DFT results

WC run on Ti2Mo2Ru (I4/mmm), (110) surface, 8.7 Å film (remark: doubtful: it includes the strain energy of another functional's geometry) finished: surface energy σ = 2.74 J m⁻²